ordered InAlAs0.75P0.25Bi (Imm2, #44) by PBE (remark: doubtful: it includes the strain energy of another functional's geometry) => mixing enthalpy with respect to Pmm2 InAlAsBi and Pmm2 InAlPBi 0.919 meV per atom